crystal; symmetry; system; functional; remark; principal ²⁹Si hyperfine value (smallest in size) [MHz]; principal ²⁹Si hyperfine value (middle in size) [MHz]; principal ²⁹Si hyperfine value (largest in size) [MHz]
elemental silicon; -; rhenium at an interstitial site (Re(i)), charge -1, spin 1, about Td symmetry, nucleus: Si with 4 Si at 2.31 to 2.35 Å, 4.76 Å from the atom with the most spin, mean of 4 alike; HSE06; "sensitive to the k-mesh; the isotropic part lacks core polarization"; 7.05; 7.05; 8.20
β-Si3N4; P63/m; P on Si's site next to a vacancy of N, charge -1, spin 1/2, on the N site with 3 Si at a mean 1.74 Å, about C1 symmetry, nucleus: Si with 3 N at 1.80 to 1.81 Å, 2.69 Å from the atom with the most spin; HSE06; "this charge is never the stable one; the isotropic part lacks core polarization"; -402; -406; -466
4H-SiC; P63mc; Cu on Si's site, 4H polytype, charge +1, spin 1, on the hexagonal site of Si, about C1 symmetry, nucleus: Si with 4 C at 1.87 to 1.89 Å, 1.87 Å from the atom with the most spin; HSE06; the isotropic part lacks core polarization; 8.50; 9.41; 9.74
α-quartz silicon dioxide; -; fluorine–boron complex (F(i)–B(Si)), charge -1, spin 1/2, about C1 symmetry, nucleus: Si with 5 O at 1.64 to 1.84 Å, 1.84 Å from the atom with the most spin; HSE06; the isotropic part lacks core polarization; 51.4; 57.0; 58.2